Calculated properties

Pd interstitial in a-Ni50Zr50, optimized from starting points in the largest free-volume pockets, avg. over sites | DFT-r2SCAN (remark: a learned potential made the glass) | Bader charge of Pd at its equilibrium site: -1.28 e | V_Bader(Pd) at the energy minimum: 20.9 Å^3 | Pd magnetic moment at the energy minimum: 0 μB | equilibrium distance between Pd and the closest atom: 2.54 Å
RhAl (rhodium aluminide) (Pm-3m, No. 221), Pd diffusion by exchange with a vacancy, substituting for Al, as a complex with a vacant Al site | DFT-r2SCAN | net Bader charge of the Pd atom in the transition state: -1.93 e | local magnetic moment on Pd in the transition state: 0 μB | transition-state relaxation volume: 4.4 Å^3 | shortest Pd-Al interatomic distance at the saddle point: 2.31 Å | shortest Pd-Rh interatomic distance at the saddle point: 2.64 Å